crystal  system  method  remark  result
α-cristobalite SiO2(101) with 4.9 single silanols per nm²  etch step (*NH)3SiF + H(g) → (*NH)2SiHF + *NH• (H• breaking the Si-N back bond, from the Si side; NH in place of three of the site's O neighbours), 1.63 nm² cell  HSE06-D3(BJ)//r²SCAN+rVV10 with a CCSD(T) cluster correction  not checked against measurements  adsorption energy before reaction (negative if bound) -0.03 eV
diamond-cubic Ge  vacancy neighboring the oxygen interstitial (v(Ge)–O(i)), at the measured lattice, charge -1, spin 1/2, about Cs symmetry, nucleus: Ge with 4 Ge at 2.46 to 2.55 Å, 5.55 Å from the atom with the most spin  DD-PBE0 on HSE06 geometries  probably depends on the cell's size; sensitive to the k-mesh; the isotropic part lacks core polarization  isotropic ⁷³Ge hyperfine coupling a -31.9 MHz; axial ⁷³Ge hyperfine coupling b (A∥ = a + 2b) -2.14 MHz
reaction [Sc(H2O)7]³⁺ + HO2⁻ ⇌ [Sc(HO2)(H2O)5]²⁺ + 2 H2O in aqueous solution  ligand, in any protonation state: peroxide  PBE0-D3(BJ)/SMD//B3LYP-D4 with no outer waters  the same calculation in ωB97M-V/SMD missed its lab check; the method's mean absolute error on like measurements is 8.8 log units  log10 of the binding constant at 25 °C 24.6
gaseous GeOI  name: iodooxogermanium  binary-encounter-Bethe (BEB) theory on Hartree-Fock orbitals with an ωB97M-V threshold  not checked against measurements; its ionization threshold is unsure  total electron-impact ionization cross section at 70 eV 9.25 Å²; total electron-impact ionization cross section at 100 eV 8.65 Å²; total electron-impact ionization cross section at 200 eV 6.53 Å²; total electron-impact ionization cross section at 500 eV 3.70 Å²; total electron-impact ionization cross section at 1000 eV 2.21 Å²